Computed values

an isolated pair of neutral B and Sc atoms, lowest electronic state found, spin-unrestricted by scalar-relativistic PBE0 (remark: unlike r2SCAN's) => net number of unpaired electrons at 0.2 Å 0.00